Simulation summary

monoclinic Al2GeO5 (C2/c) / DFT-r2SCAN / total magnetic moment per atom: 0.00 μ_B/atom
tetragonal Ba5In3 (I4/mcm) / r²SCAN+rVV10 / total magnetic moment per atom: 0.09 μ_B/atom
MnHg (Pnma) / DFT-r2SCAN / total magnetic moment per atom: 0.00 μ_B/atom
cubic AgCo8S8 (Fm-3m) / DFT-PBEsol / total magnetic moment per atom: 0.00 μ_B/atom